Simulation summary

At the PBEsol level, Ba2Ca3Ag2 in C2/m shows an E_f of -0.2 eV atom⁻¹.
At the PBEsol level, Ga2Al6N6AsP in Cm shows an E_f of -0.8 eV atom⁻¹.
According to SOGGA, Co2Pt2Cu in Imm2 (remark: doubtful: it includes the strain energy of another functional's geometry) has an E_f of 0.0 eV atom⁻¹.
At the LDA level, Ti3Cu2 in I4/mmm (remark: doubtful: it includes the strain energy of another functional's geometry) shows an E_f of -0.1 eV atom⁻¹.
At the rev-vdW-DF2 level, PtNi2Te3S3 in R3 shows an E_f of -0.3 eV atom⁻¹.
At the r2SCAN level, Zr4HfWPd2Si8 in Cm shows an E_f of -0.6 eV atom⁻¹.
At the HSE06 level, Fe3As in Pm-3m (remark: doubtful: it includes the strain energy of another functional's geometry) shows an E_f of -0.1 eV atom⁻¹.
At the r²SCAN+D3(BJ) level, an isolated sheet of Hf2S3Se in P-3m1 (thickness 1 layer) shows an E_f of -1.7 eV atom⁻¹.
At the SevenNet-0 (machine-learned potential) level, TaNb2Mo3 in Pmma shows an E_f of -0.2 eV atom⁻¹.
At the PBEsol level, Ga3Al2P3Sb2 in Imm2 shows an E_f of -0.3 eV atom⁻¹.
According to r2SCAN, HfTi3C4 in Cmce has an E_f of -0.6 eV atom⁻¹.
According to HSE06, Ta3W2Mo3 in Immm (remark: doubtful: it includes the strain energy of another functional's geometry) has an E_f of -0.2 eV atom⁻¹.
According to LDA, WRhNi6 in I4/mmm (remark: doubtful: it includes the strain energy of another functional's geometry) has an E_f of 0.0 eV atom⁻¹.
At the rev-vdW-DF2 level, TiAgAl2 in P4mm (remark: doubtful: it includes the strain energy of another functional's geometry) shows an E_f of -0.1 eV atom⁻¹.
According to PET-OMat-S (machine-learned potential), CdHgSeTe in Pmc2_1 has an E_f of -0.3 eV atom⁻¹.
At the PET-OMAD-S (machine-learned potential) level, Ti2Rh3 in I4/mmm shows an E_f of -0.7 eV atom⁻¹.